According to sX-LDA, a sheet of Sn3TeSe8 (R-3m) (1 layer) (remark: doubtful: this k-mesh is coarse for a metal) has an electron affinity of 5.44 eV.
At the r²SCAN level, the point defect $\mathrm{I_{Cl}}$ (site 1 of 3) in CsCaMnCl$_{6}$ (C2) (1 in 18) shows a lattice constant a of 6.968 Å, a lattice constant b of 11.39 Å, a lattice constant c of 7.736 Å, a mean distance from the doped site to its nearest neighbour of 2.700 Å and a change in volume per atom of 1.892 %.
According to PET-MAD-S 1.6 (machine-learned potential), a neutral Se vacancy (site 3 of 4) in TaNb2MoSe8 (Pmm2) (24-atom cell, from the pure elements) (remark: doubtful: it includes the strain energy of another functional's geometry) has a formation energy of 2.61 eV.
At the r²SCAN level, the point defect $\mathrm{As_{Sn}}$ (next to 2 Ge and 2 Si) in Sn$_{2}$Ge$_{5}$Si (Pm) (25% As) shows a density of states within about 0.4 eV of the Fermi level of 0.198 states/eV per atom.
At the SCAN+rVV10 level, Rb$_{2}$KTcO$_{4}$ (I$\bar{4}$) shows a theoretical band gap of 1.09 eV.
According to r²SCAN, a neutral Cs vacancy in Cs2NaCrF6 (Fm-3m) (40-atom cell, from the pure elements) (remark: doubtful) has a formation energy of 4.97 eV.
According to r²SCAN, the point defect $\mathrm{Re_{Co}}$ in Co$_{2}$AlSi$_{2}$ (P$\bar{3}$m1) (1 in 12) has a lattice constant a of 3.918 Å, a lattice constant c of 4.641 Å, a mean distance from the doped site to its 11 nearest neighbours of 2.542 Å and a change in volume per atom of 2.594 %.
According to r2SCAN+rVV10, Mg substituting for In (site 3 of 3) in InAlP2 (Pm) (1 in 6) has a substitution energy of 0.41 eV.
At the GGA-PBEsol level, a (11$\bar{2}$0) slab of LaCrAs$_{2}$ (about 8 Å thick (on the ordered crystal's own axes), with Pr for the outermost La) shows a density of states within about 0.2 eV of the Fermi level of 1.277 states/eV per atom, a spin polarisation near the Fermi level of 75.55 % and a largest spin moment on one atom of 2.745 μB.
At the HSE level, the (100) surface plane of Mg$_{2}$C$_{3}$ (Pnnm) (7.9 Å film) shows a theoretical smallest direct gap of 1.724 eV.
At the HSE level, the (100) surface of Ba2HgSbBi (Cmc21) (4.9 Å film) shows a theoretical smallest direct gap of 1.379 eV.
At the PET-OMat-S (machine-learned potential) level, the (100) surface plane of VCr$_{7}$ (I4/mmm) (8.0 Å film) shows a surface energy of 3.16 J/m².
According to HSE, Ge substituting for Si in Ti2RhSi2 (P4/mbm) (1 in 12) has a density of states within about 0.4 eV of the Fermi level of 0.311 states/eV per atom.
At the r²SCAN level, SrW$_{2}$S$_{6}$ (C2/m) shows a volume of 23.9 Å³ per atom.
According to r2SCAN+D3(BJ), Zn$_{4}$Te$_{3}$Se (R$\bar{3}$m) has a hole mass (harmonic mean over directions) of 0.367 m_e and an energy of mixing from ZnTe and ZnSe in the R-3m structure of 8.272 meV/atom.
At the GGA-PBEsol level, the point defect $\mathrm{Ga_{Al}}^{0}$ in Y$_{8}$GaAl$_{2}$ (P$\bar{1}$) (33-atom cell) (remark: doubtful: it relaxed to a cell whose proportions differ from the given one's by over 8%) shows a density of states within about 0.4 eV of the Fermi level of 1.054 states/eV per atom.
According to r²SCAN, Na substituting for Si (site 2 of 3) in open-framework Si (Si24) (Cmcm) (1 in 36) has a lattice constant a of 3.745 Å, a lattice constant b of 10.84 Å, a lattice constant c of 12.78 Å, a mean distance from the doped site to its 4 nearest neighbours of 2.972 Å and a change in volume per atom of -0.409 %.
According to sX-LDA, Mg$_{2}$Cd$_{2}$S$_{3}$Se (Cm) has a theoretical band gap of 2.34 eV.
At the r2SCAN+rVV10 level, the (111) surface of Sc2CrH6 (Fm-3m) (15.0 Å film) shows an electron affinity of 2.30 eV.
According to r2SCAN+rVV10, a neutral Zr vacancy in Zr2PdNiCu2Ga2 (P-4m2) (32-atom cell) has a density of states within about 0.4 eV of the Fermi level of 0.453 states/eV per atom.
At the HISS level, W4SnS10 (Cm) (remark: doubtful: the gap is so narrow that the bands may be inverted) shows a hole mass (harmonic mean over directions) of 1.948 m_e.
According to r²SCAN, the point defect $\mathrm{Hf_{Ta}}$ in CrB-type TaB (1 in 14) has a substitution energy of 0.06 eV.
At the r²SCAN level, the point defect $\mathrm{Hg_{Au}}$ (14-fold site) in Mg$_{2}$Au$_{3}$Ag$_{3}$ (Immm) (1 in 12) shows a substitution energy of 0.56 eV.
At the r²SCAN level, the (001) surface plane of BaPt$_{4}$B$_{4}$ (I4/m) (7.0 Å film) (remark: doubtful: the cells may differ in a second way, such as a distortion that only some of them made, so their differences needn't come from the stated change) shows a mean distance to the nearest neighbour of 2.173 Å, a distance between the film's outermost nuclei of 5.935 Å and a shortest distance between two atoms of 1.997 Å.
At the HISS level, ZrSnS$_{4}$ (P2$_{1}$/m) shows a theoretical smallest direct gap of 2.669 eV and a hole mass (harmonic mean over directions) of 0.964 m_e.
According to LDA, the (100) surface of Mg4Pt2Ga3 (C2/m) (13.6 Å film) has a density of states within about 0.2 eV of the Fermi level of 0.303 states/eV per atom.
At the r²SCAN level, the point defect $\mathrm{Vac_{Si}}^{0}$ in Mg$_{6}$La$_{2}$Si$_{3}$ (P31m) (66-atom cell) shows a density of states within about 0.4 eV of the Fermi level of 0.253 states/eV per atom.
At the r²SCAN level, the (11-20) surface of Ga3BN2P2 (P3m1) (8.3 Å film) shows a theoretical band gap of 1.03 eV.
According to GGA-PBEsol, the point defect $\mathrm{La_{Ba}}$ in Ba$_{2}$BiI (R$\bar{3}$m) (1 in 14) (remark: doubtful) has a substitution energy of 0.49 eV.
According to MACE-MPA-0 (machine-learned potential), the point defect $\mathrm{Se_{B}}$ (site 1 of 4) in Fe$_{5}$NiB$_{6}$ (Amm2) (1 in 18) (remark: doubtful: it relaxed to a cell whose proportions differ from the given one's by over 8%) has a substitution energy of 3.85 eV.
According to TM, Sn$_{3}$Te$_{2}$S$_{2}$ (P$\bar{1}$) has a density of states within about 0.4 eV of the Fermi level of 0.362 states/eV per atom.
At the GGA-PBEsol level, Rb$_{2}$KAu$_{3}$Bi$_{2}$ (R$\bar{3}$m) shows a theoretical widest gap near the Fermi level of 0.909 eV and a theoretical gap between filled and empty levels of 0.909 eV.